Within PBEsol + transition-state theory with r²SCAN vibrations, the Si atom adsorbed on the Si-terminated B20-RhSi(110) surface (ideal bulk truncation, energetically most favorable termination) (remark: the same calculation in r2SCAN missed its lab check on pure metals' adatoms) is found to have a decimal logarithm of the defect diffusivity in cm²/s for surface migration across [001] at 300 °C of -9.5, a log10(δD_s / cm³ s⁻¹) at 100 °C across [001], stoichiometric crystal of -31.9, a log10(δD_s / cm³ s⁻¹) at 300 °C across [001], stoichiometric crystal of -24.0 and a log10(δD_s / cm³ s⁻¹) at 400 °C across [001], stoichiometric crystal of -21.7.